Computed values

crystal	symmetry	case	theory	remark	formation energy [eV/atom]
La2Ni2GeSi	P-6m2	-	PBEsol	-	-0.72
K2SnSeTe	No. 11	-	HSE06	-	-0.91
Fe2Co3Ga	No. 12	-	r2SCAN	-	-0.16
V5Ga3	No. 119	-	HSE06	doubtful: it includes the strain energy of another functional's geometry	-0.28
ZrAu2Al2	No. 129	-	PET-OMat-S (machine-learned potential)	-	-0.51
Sc3SiN	No. 127	-	PET-OMAD-S (machine-learned potential)	-	-1.26
Ti2W2AlC3	No. 186	-	PET-MAD-S 1.6 (machine-learned potential)	-	-0.53
Pt9Li2Ag	No. 164	-	PBEsol	-	-0.25
BeAg2SnTe2S2	No. 5	-	HSE06	-	-0.38
B8N3P4As	No. 25	-	r2SCAN	-	-0.26
NiSn2	No. 62	-	r²SCAN+rVV10	-	-0.09
Ag2Cu5	No. 166	-	vdW-DF-cx	doubtful: it includes the strain energy of another functional's geometry	0.11
Hf4GaSnN2	No. 187	-	PET-OMAD-S (machine-learned potential)	-	-1.20
BaBi2F12	No. 2	nanosheet, 1 layer	HSE06+D3(BJ)	doubtful: it includes the strain energy of another functional's geometry	-2.33
Zr4C3P	R-3m	-	vdW-DF-cx	doubtful: it includes the strain energy of another functional's geometry	-1.12
RuRh8	No. 139	-	TM	doubtful: it includes the strain energy of another functional's geometry	0.00
VPt2S3Se3	Cm	sheet, 1 layer	r²SCAN+D3(BJ)	-	-0.49
SrTaNO2	Ima2	-	r2SCAN	-	-2.71
NbPtS2Se2	No. 6	-	HSE06+D3(BJ)	doubtful: it includes the strain energy of another functional's geometry	-0.65
Sr3LiAu2Sn3	R32	-	r2SCAN	-	-0.72
MgAg2GeS4	No. 31	-	r2SCAN	-	-0.67
Pt2Cu5Ge	No. 55	-	r²SCAN+rVV10+SOC	doubtful: it includes the strain energy of another functional's geometry	-0.17
AgCdGaTe3	Cm	-	HSE06	-	-0.45
VFeP	Pnma	-	PET-OMat-S (machine-learned potential)	-	-0.81
Nb2Se3	No. 156	nanosheet, 1 layer	rVV10	-	-0.67
BeZn2Te3	No. 44	-	MS0	doubtful: it includes the strain energy of another functional's geometry	-0.44
In2Ga6AsP3Sb4	Fmm2	-	LDA	doubtful: it includes the strain energy of another functional's geometry	-0.17
Rb2GeClBr3	No. 71	-	r2SCAN	-	-1.56
IrRhCo2Al4	No. 123	-	r2SCAN	doubtful	-0.84
Si3CGe2	No. 156	-	PET-OMAD-S (machine-learned potential)	-	0.29
InB3P2As2	No. 38	-	SevenNet-l3i5 (machine-learned potential)	-	0.13
NbVMo2F12	No. 139	-	r2SCAN	not the ground state	-2.86